DFT results

compound; case; functional; remark; result
SiO2 on Si0.75Ge0.25(001) strained to Si; Si dangling bond (backed by two Si and one Ge, a centre of the Pb family) near the interface, 0.9 Å into the Si0.75Ge0.25 from interface 1, total charge 0, reaction: Si-F + H2O → Si-OH + HF; r2SCAN+rVV10; "one path at one site in one model; the reactants have a lower arrangement; not checked against measurements"; "forward barrier 0.88 eV; reaction energy (final less initial state) -0.04 eV"
SiO₂ on (001)-oriented Si; Si dangling bond (backed by three Si, a centre of the Pb family) near the interface, 0.9 Å into the Si from interface 1, total charge 0, reaction: Si• + H2 → Si-H + H; LC-ωPBE; "one path at one site in one model; the released atom ends up bonded, not free; the same calculation in HSE06 missed its lab check"; forward barrier 0.82 eV
near-interface C dangling bond with three Si back-bonds at SiO₂ on both polar faces of 4H-SiC, in model 3; 0.8 Å into the 4H-SiC from interface 2, the C face, (000-1), of 4H-SiC against SiO2, total charge 0, reaction: C• + H2 → C-H + H; RPBE; "one path at one site in one model; the same calculation in HSE06 missed its lab check"; "forward barrier 0.17 eV; reverse barrier 0.14 eV; reaction energy (final less initial state) 0.03 eV"
a Si dangling bond (backed by three Si) near the interface of HfO2 on Si(001); 0.6 Å into the Si from interface 1, the upper (001) face of Si against HfO2, total charge 0, reaction: Si• + HCl → Si-Cl + H; HISS; "one path at one site in one model; the bonds that change differ from those named; the released atom ends up bonded, not free; not checked against measurements"; "forward barrier 0.12 eV; reverse barrier 1.71 eV; reaction energy (final less initial state) -1.59 eV"
near-interfacial O vacancy in the am-Al₂O₃/ZnO(11-20) heterostructure; 3.8 Å into the ZnO from interface 1, total charge +2, reaction: H in the O vacancy + H on a nearby anion → the vacancy + H2; HISS; "one path at one site in one model; not checked against measurements"; "forward barrier 2.22 eV; reverse barrier 0.62 eV; reaction energy (final less initial state) 1.61 eV"
near-interface Ge dangling bond (back bonds: 2 Ge, 1 O) in Al₂O₃ on Ge(001); 0.3 Å into the Ge from interface 2, the lower (001) face of Ge against Al2O3, total charge 0, reaction: Ge-H + H′2 → Ge-H′ + HH′; r2SCAN; "one path at one site in one model; more than one step, with one saddle converged; not checked against measurements"; "forward barrier 1.68 eV; reverse barrier 1.68 eV"
Ge dangling bond backed by two Si and one Ge near the interface of SiO₂ on relaxed Si₀.₅Ge₀.₅(001); 1.4 Å into the Si0.5Ge0.5 from interface 1, total charge 0, reaction: Ge-H + H2O → Ge-OH + H2; r2SCAN+rVV10; "one path at one site in one model; not checked against measurements"; "forward barrier 1.51 eV; reverse barrier 1.11 eV; reaction energy (final less initial state) 0.40 eV"
threefold-coordinated N with a dangling bond (bonded to three Ga) near the Al₂O₃/GaN(0001) interface; 1.0 Å into the GaN from interface 2, the N face, (000-1), of GaN against Al2O3, total charge 0, reaction: N-H → bare N + H on a nearby anion; HISS; "one path at one site in one model; not checked against measurements"; "forward barrier 1.65 eV; reverse barrier 0.12 eV; reaction energy (final less initial state) 1.53 eV"
•As(Ga2As) dangling bond near the Al₂O₃/GaAs(001) interface with As termination; 1.2 Å into the GaAs from interface 1, the upper As-terminated (001) face of GaAs against Al2O3, total charge 0, reaction: among the atoms of As• + HCl, a step that breaks Cl-H and forms As-H; HISS; "one path at one site in one model; a more direct path may be much lower; not checked against measurements"; "forward barrier 0.07 eV; reverse barrier 2.03 eV"
an In dangling bond (backed by two As and one O) near the interface of Al2O3 on In-terminated InAs(001); 0.7 Å into the InAs from interface 2, the lower cation-terminated (001) face of InAs against Al2O3, total charge 0, reaction: among the atoms of In• + HF, a step that breaks In-As and F-H and forms In-O, In-H and Al-F; HISS; "one path at one site in one model; a more direct path may be much lower; not checked against measurements"; forward barrier 0.24 eV
ordinary Zr-O bond near the o-phase Hf₀.₅Zr₀.₅O₂(100)/a-SiO₂ interface; 0.6 Å into the orthorhombic Hf0.5Zr0.5O2 from interface 1, total charge 0, reaction: Zr-O + H2 → Zr-H + H-O; r2SCAN+rVV10; "one path at one site in one model; not checked against measurements"; "forward barrier 1.63 eV; reverse barrier 0.78 eV; reaction energy (final less initial state) 0.85 eV"
near-interface O vacancy in HfO₂/SiO₂/strained Si₀.₇₅Ge₀.₂₅(001) (in-plane lattice constant of Si); 2.6 Å into the amorphous SiO2 from interface 1, the upper (001) face of Si0.75Ge0.25 against SiO2, total charge 0, reaction: among the atoms of Si-Si + H2O, a step that breaks Si-H and O-H and forms Si-H and O-H; HISS; "one path at one site in one model; a more direct path may be much lower; not checked against measurements"; "forward barrier 3.22 eV; reverse barrier 3.23 eV"